Simulation summary

Task: estimate the DFT-r2SCAN result for TaRh6B3 in P6_3mc, no. 186.
Answer: magnetic moment per atom 0.00 μB per atom